{"formula": "ThPd2H2", "sg": "No. 191", "case": "on the lattice of ThNi2H2", "xc": "GGA-PBEsol", "density of states within about 0.2 eV of the Fermi energy [states/eV per atom]": 0.358}
{"formula": "MgSnS2", "case": "sheet", "xc": "GGA-PBE", "calculated lowest direct band-gap energy E_dir [eV]": 1.779}
{"formula": "hexagonal cadmium telluride", "lab value": "CdTe (sphalerite, F-43m): Debye temperature = 164 K (0 K); CdTe (zincblende, F-43m): Poisson's ratio = 0.41, longitudinal speed of sound = 3.4 km/s (300 K), transverse speed of sound = 1.7 km/s (300 K)", "xc": "GGA-PBEsol", "elastic stiffness constant C33 [GPa]": 71.97, "elastic stiffness constant C44 [GPa]": 11.86, "Poisson's ratio (Voigt–Reuss–Hill average)": 0.348, "polycrystalline P-wave velocity [km s⁻¹]": 3.211, "speed of sound (shear waves, polycrystal) [km s⁻¹]": 1.551, "θD^el [K]": 160.3}
{"formula": "BN", "sg": "P-6m2", "case": "started as P-6m2", "lab value": "BN (cubic, F-43m): shear modulus = 409 GPa; BN (hexagonal, P63/mmc): Young's modulus = 33.78 GPa (ceramic, 298 K, hot-pressed, perpendicular to pressing)", "xc": "rev-vdW-DF2", "arithmetic mean of the Voigt and Reuss shear moduli [GPa]": 96.33, "VRH Young's modulus [GPa]": 235.1, "elastic stiffness constant C11 [GPa]": 889.1, "elastic stiffness constant C12 [GPa]": 201.2, "elastic stiffness constant C13 [GPa]": -0.58}
{"formula": "SnPbSeTe", "sg": "No. 123", "case": "+1.5% uniaxial strain along [001]", "xc": "GGA-PBE", "V/N [A^3/atom]": 32.3}
{"formula": "Ti2CS MAX phase", "xc": "GGA-PBE", "remark": "doubtful: it includes the strain energy of another functional's geometry", "ΔHf [eV atom⁻¹]": -1.33}
{"formula": "TaNbO5", "sg": "Cmcm", "xc": "GGA-PBE", "remark": "doubtful: it includes the strain energy of another functional's geometry", "ΔHf [eV atom⁻¹]": -2.67}
{"formula": "lanthanum yttrium oxide (LaYO3)", "sg": "No. 156", "case": "at 10 GPa", "xc": "HSE06@PBE", "calculated Eg [eV]": 5.87}
{"formula": "NiAl2In", "sg": "P2/m", "case": "-1.2% biaxial strain in the (001) plane", "xc": "GGA-PBE", "lattice constant a [Å]": 5.226, "unit-cell edge length b [Å]": 3.003, "cell parameter along the c axis [Å]": 8.694, "density [g/cc]": 5.649, "⟨dNN⟩ [Å]": 2.635, "distance from indium to the closest atom in its first coordination shell [Å]": 2.606}
{"formula": "Hf3Zr2B4N", "sg": "No. 160", "case": "on the lattice of Hf3Zr2C4N", "xc": "GGA-PBEsol", "⟨dNN⟩ [Å]": 2.288, "average distance from the B site to its 6 nearest neighbors [Å]": 2.322}
{"formula": "In2Ga3P5", "sg": "No. 160", "case": "-0.75% biaxial strain in the (0001) plane", "xc": "GGA-PBEsol", "V/N [A^3/atom]": 22.0}
{"formula": "CdSnO2", "sg": "P4mm", "xc": "r²SCAN", "calculated Eg [eV]": 0.97}